[r2SCAN+rVV10] Cs2LiAlAs2 (space group Cmce): shear modulus = 19 GPa, Young's modulus = 45 GPa
[r2SCAN+rVV10] Ga4Cu3Se8 (space group P1): shear modulus = 25 GPa, Young's modulus = 66 GPa
[DFT (r2SCAN)] PbO2 (space group Pnma): shear modulus = 36 GPa, Young's modulus = 88 GPa
[DFT (r2SCAN)] Al3RuO6 (space group R-3): shear modulus = 145 GPa, Young's modulus = 366 GPa
[DFT (r2SCAN)] WTaCN (space group Cm): shear modulus = 268 GPa, Young's modulus = 648 GPa
[r2SCAN+rVV10] BiYO (space group P4/nmm): shear modulus = 30 GPa, Young's modulus = 80 GPa
[DFT (r2SCAN)] PtGd2 (space group Pnma): shear modulus = 20 GPa, Young's modulus = 55 GPa
[DFT (r2SCAN)] BeSi30N40 (space group Pm): shear modulus = 134 GPa, Young's modulus = 340 GPa
[DFT (r2SCAN)] TiLiKSiO5 (space group P4/nmm): shear modulus = 57 GPa, Young's modulus = 144 GPa
[DFT (r2SCAN)] Mg16Ca7LiF48 (space group P2): shear modulus = 32 GPa, Young's modulus = 83 GPa
[DFT (r2SCAN)] NaAl3 (space group P63/mmc): shear modulus = 24 GPa, Young's modulus = 63 GPa
[DFT (r2SCAN)] HgSrS2 (space group Pnma): shear modulus = 17 GPa, Young's modulus = 43 GPa
[DFT (r2SCAN)] ordered Sr0.5Ca0.5TiO3 (space group Pmc2_1): shear modulus = 92 GPa, Young's modulus = 230 GPa
[r2SCAN+D4] Sb2AsSe2 (space group C2/m): shear modulus = 18 GPa, Young's modulus = 46 GPa
[r2SCAN+rVV10] Be2CdMg2Te5 (space group Cc): shear modulus = 20 GPa, Young's modulus = 53 GPa
[DFT (r2SCAN)] Hf17Ge18 (space group P21): shear modulus = 65 GPa, Young's modulus = 167 GPa